compound & functional & remark & activation barrier from the adsorbed reactant [eV] \\
\hline
MoO(CH2CHCH2)(a) → Mo(CH2CHCH2)(a) + O(a) on the Mo(321) facet & rev-vdW-DF2 & this method missed its lab check & 0.47 \\